First-principles data

Compound; Symmetry; Case; Theory; γ_surf [J m⁻²]
TcNi7; Fm-3m; (111) surface; DFT (r2SCAN); 2.13
rock-salt MgSe; Fm-3m; (100) surface; DFT (r2SCAN); 0.40
Zr2NiAl3; R-3m; (11-20) surface; DFT (r2SCAN); 1.97
Pb4SnSe5; R-3m; (10-14) surface; r2SCAN+rVV10; 0.43
TaFeAs; Pnma; (111) surface; DFT (r2SCAN); 1.31
Cu2B2SeS3 (30-1) surface; C2, no. 5; -; DFT (r2SCAN); 0.41
AgCu2SbTe4 (312) surface; I-42m, no. 121; -; r2SCAN+rVV10; 0.45
Ba2Mg3H10; C2/m; (10-1) surface; DFT (r2SCAN); 0.53